[DFT-HSE06] monoclinic MgZn₃O₄ (magnesium zinc oxide) (P2₁/m, no. 11), (010) slab, 4.5-Å-thick slab (remark: doubtful: it includes the strain energy of another functional's geometry): surface energy per unit area = 1.94 J/m²
[DFT-r2SCAN] trigonal Mg₃CdZn₄S₈ (magnesium cadmium zinc sulfide) (P3m1, no. 156), substitutional Li impurity at the Mg site (site 1 of 3), 1 in every 9 substituted: substitutional energy = 2.31 eV
[DFT-PBEsol] monoclinic C1 Ge3 Si1 (C2/m, no. 12), substitutional B impurity at the C site, 1 in every 6 substituted: substitutional energy = -1.47 eV
[DFT-r2SCAN] triclinic As1 Ga6 In1 Sb6 (P1, no. 1), neutral Ga-site vacancy (site 3 of 6), 42-atom cell, μ_i = μ_i(pure element): formation energy E_f = 2.59 eV
[DFT-PBEsol] tetragonal Al2 Co1 Hf2 Ir2 Ni1 (P4̄m2, no. 115), substitutional Au impurity at the Ir site (site 1 of 2), 1 in every 8 substituted (remark: doubtful): total spin moment per cell = 3.627 μ_B
[DFT-PBEsol] Sn2GeSi (Pm), (010) surface, 6.4 Å film, hydrogen-capped: ionization energy = 4.98 eV
[rVV10] triclinic Mo3 Nb1 Se6 Te2 (P1, no. 1), substitutional Sb impurity at the Se site (site 1 of 6), 1 in every 12 substituted (remark: doubtful: it relaxed to a cell whose proportions differ from the given one's by over 8%): substitutional energy = 1.58 eV
[SCAN+rVV10] NaCl-type BaPo(110) surface, 5.0-Å-thick slab: ionization energy = 4.53 eV
[DFT-PBEsol] monoclinic Sc₃In₂Te₆ (scandium indium telluride) (C2/m, no. 12), (110) slab, 5.9-Å-thick slab: surface energy per unit area = 0.46 J/m²
[DFT-r2SCAN] monoclinic C2 Hf7 N2 Zr1 (C2, no. 5): average nearest-neighbor distance around Zr (CN = 3) = 2.291 Å, average nearest-neighbor distance around Hf (CN = 3) = 2.244 Å
[DFT-PBEsol] RbTlIn2I2Cl2 (P2/m) (remark: doubtful: the cell and its end members may not have kept one structure): mixing energy relative to RbTlIn₂I₄ and RbTlIn₂Cl₄ in the P2/m structure = 59.02 meV atom⁻¹
[DFT-r2SCAN] orthorhombic WMo₄Ge₁₀ (tungsten molybdenum germanide) (Fmmm, no. 69): N(E) within ~0.4 eV of E_F = 0.207 states/eV per atom
[PBEsol+DMFT] LaRhAsO (P4/nmm), neutral Rh vacancy, 32-atom cell: largest local d moment surviving at long times in the paramagnet = 0.148 μ_B, maximum instantaneous local moment of a d shell = 1.226 μ_B
[DFT-HSE06] YAlCO (R-3m), neutral Al vacancy, 32-atom cell, from the pure elements (remark: doubtful: it includes the strain energy of another functional's geometry): formation energy E_f = 6.59 eV
[DFT-r2SCAN] hexagonal Ba7 Cl2 F12 (P6̄, no. 174), substitutional Br impurity at the Cl site (18-fold site), 1 in every 4 substituted: a = 10.65 Å, unit cell dimension c = 4.186 Å, avg. dopant–NN distance (18 neighbors) = 3.530 Å, ΔV/V (per-atom volumes) = 0.732 %
[DFT-r2SCAN] tetragonal ZrAuGe₂ (zirconium gold germanide) (P4/nmm, no. 129), substitutional Al impurity at the Ge site (next to 4 Ge and 4 Zr), 1 in every 16 substituted: substitutional energy = -0.07 eV
[EAM (force field)] Ta5W4Mo (P4/mmm): C44 = 115.3 GPa, ν (Hill average) = 0.316, polycrystalline longitudinal sound velocity = 4.639 km/s, transverse acoustic velocity v_T in polycrystalline form = 2.407 km/s, Debye temperature Θ_D from the average sound velocity = 313.4 K
[DFT-PBEsol] Ag6NiF8 (R-3), neutral He interstitial, 30-atom cell: maximum host-atom displacement Δr_max = 0.281 Å
[DFT-HSE06] monoclinic CsCl₂ (cesium chloride) (C2/m, no. 12), (010) slab, 11.8-Å-thick slab: calculated direct gap E_g,dir = 2.608 eV
[DFT-PBEsol] Rh2CoSe6 (C2/m), (110) surface, 7.2 Å film: N(E) within ~0.2 eV of E_F = 0.749 states/eV per atom
[DFT-PBEsol] tetragonal As4 Ga1 In4 N1(100) surface (I4̄, no. 82), 13.6-Å-thick slab: electron affinity = 4.33 eV
[DFT-HSE06] orthorhombic Ca-Mg-Cu compound CaMgCu(100) surface (Pbcm, no. 57), 11.4-Å-thick slab: E_vac − E_F = 2.85 eV
[DFT-r2SCAN] tetragonal W-Mn-Pd compound WMnPd₁₄ (P4/mmm, no. 123), neutral Pd-site vacancy (site 3 of 5), 32-atom cell, μ_i = μ_i(pure element): formation energy E_f = 1.67 eV
[DFT-r2SCAN] TaV2Fe3 (P4/mmm), (110) surface, 9.9 Å film: surface energy per unit area = 2.91 J/m²
[DFT-PBEsol] tetragonal Ag-Cu compound Ag₂Cu₅(001) surface (I4/mmm, no. 139), 11.9-Å-thick slab: surface energy per unit area = 1.10 J/m²
[DFT-r2SCAN] A15 Nb₃Te, substitutional Li impurity at the Nb site, doped with 4.17% lithium: N(E) within ~0.4 eV of E_F = 0.528 states/eV per atom
[N12] Cs2SiH6 (Fm-3m), (110) surface, 11.8 Å film: electron affinity = 1.66 eV
[PBEsol+DMFT] Mo3Ru (Pm-3n), Co substituting for Ru, 12.5% Co: largest local d moment surviving at long times in the paramagnet = 0.552 μ_B, maximum instantaneous local moment of a d shell = 1.771 μ_B
[r²SCAN+SOC] tetragonal VNi₂Si₃ (vanadium nickel silicide) (P4̄m2, no. 115), substitutional Nb impurity at the vanadium site, 1 in every 4 substituted (remark: doubtful: it includes the strain energy of another functional's geometry): substitutional energy = 0.08 eV
[HISS+SOC] Y6AuSe5 (C2/m), P substituting for Se (site 3 of 3), 20% P: N(E) within ~0.4 eV of E_F = 0.323 states/eV per atom
[DFT-r2SCAN] tetragonal Ni-Cu compound NiCu₃ (I4/mmm, no. 139), neutral Cu antisite on the Ni site, 32-site supercell: mean radial shift ⟨Δr⟩ of the defect's first neighbours (negative if inward) = 0.010 Å, maximum host-atom displacement Δr_max = 0.010 Å
[DFT (LDA)] Zr4SnSe5Te5 (P3m1), neutral Sn-on-Te antisite (site 4 of 5), 45-atom cell, from the pure elements (remark: doubtful: it includes the strain energy of another functional's geometry): formation energy E_f = 2.35 eV